{"formula": "tetragonal Na2Se4SnZn", "sg": "I-42m", "case": "under an applied pressure of 4 GPa", "xc": "HSE06", "calculated energy band gap [eV]": 2.45}
{"formula": "orthorhombic CoNi3Pt3", "sg": "Imm2", "case": "in the CoAu3Ni3 lattice", "xc": "HSE06", "magnetization M [Bohr magnetons per atom]": 0.86}
{"formula": "Mn2CoS2O4", "sg": "Cm", "case": "+0.8% uniaxial strain along [010]", "xc": "HSE06", "calculated energy band gap [eV]": 0.00}
{"formula": "CaFeNiSi2", "sg": "I-4m2", "case": "-3% biaxial strain in the (001) plane", "xc": "GGA-PBEsol", "density of states within about 0.2 eV of the Fermi energy [states/eV per atom]": 0.469, "E_strained − E_unstrained [meV atom⁻¹]": 21.63, "⟨σ∥⟩ (tension positive) [GPa]": -7.952}
{"formula": "hexagonal AlCrHf4N2", "sg": "P-6m2", "xc": "MACE-MPA-0 (machine-learned potential)", "wavenumber of the lowest-lying optical phonon at the Brillouin zone centre (negative if imaginary) [cm^-1]": 40.55}
{"formula": "orthorhombic aluminium tetraoxycarbide", "sg": "Cmc21", "case": "+2% biaxial strain in (001), no Poisson relaxation", "xc": "LAK", "me* [m₀]": 0.39}
{"formula": "Nb2Pb", "sg": "I4/mmm", "xc": "GGA-PBEsol", "remark": "without LO-TO splitting", "highest-frequency Γ mode without LO–TO splitting [cm^-1]": 205}
{"formula": "orthorhombic lead zirconium oxide", "sg": "Amm2", "case": "uniaxial strain ε = -1.5% along [001]", "xc": "r2SCAN+SOC", "me* [m₀]": 0.38}
{"formula": "Sr2Pd3CdBi4", "sg": "P-4m2", "xc": "r2SCAN+SOC", "remark": "doubtful", "density of states within about 0.2 eV of the Fermi energy [states/eV per atom]": 0.343}
{"formula": "tetragonal Cu2HfRh4Si", "sg": "P4/mmm", "xc": "HSE06", "calculated energy band gap [eV]": 0.00}
{"formula": "trigonal Cd2Hg2STe3", "sg": "P3m1", "xc": "rev-vdW-DF2", "formation energy from the elements [eV per atom]": -0.33}
{"formula": "tetragonal Al2FeRh", "sg": "P4/mmm", "xc": "PBEsol+DMFT", "maximum long-time d-shell magnetic moment in the paramagnetic phase [Bohr magnetons]": 0.421, "largest equal-time local magnetic moment of any d shell [Bohr magnetons]": 1.657, "ratio of the quasiparticle effective mass to the band mass": 1.489}
{"formula": "tetragonal NaRb3S2", "sg": "P-4m2", "case": "in the Cs3NaS2 lattice", "xc": "PBEsol0", "calculated lowest direct bandgap [eV]": 3.221}
{"formula": "Sr2AgO2I", "sg": "R-3m", "xc": "r²SCAN", "E_onset (α = 10 μm⁻¹) [eV]": 3.514, "reflectance R at λ = 589 nm [%]": 13.00, "refractive index at a wavelength of 589 nm": 2.128, "k at 589 nm": 0.000, "refractive index at a wavelength of 193 nm": 2.317, "k at 193 nm": 0.941}
{"formula": "tetragonal AuIn3P2Te2", "sg": "P-4m2", "xc": "TASK", "calculated energy band gap [eV]": 0.22}
{"formula": "triclinic C14H14N4O6", "sg": "P-1", "case": "uniaxial ε_[010] = +2.4%, ε⊥ = 0", "xc": "r2SCAN+D3(BJ)", "me* [m₀]": 4.93}